First-principles data

DFT-r2SCAN predicts that a Bi-for-Sb substitution (4-fold site) in Sr₂MnRh₄Sb₃ in P4̄m2 (6.67% Bi doping) (remark: not the ground state) has a unit cell dimension a of 4.388 Å, a unit cell dimension c of 11.09 Å, an average of the 4 shortest interatomic distances from the doping site of 2.705 Å and a volume change per atom of 0.437 %.
DFT-PBEsol gives Fe7Si in I4/mmm a unit cell dimension a of 3.939 Å, a unit cell dimension c of 11.06 Å, a mass per unit volume of 8.104 g cm⁻³, a mean nearest-neighbour distance of 2.398 Å and a smallest interatomic separation of 2.394 Å. Experimentally, Fe7Si (phase not stated) has a density of 7.49 g/cm³ (initial density of shock-wave samples).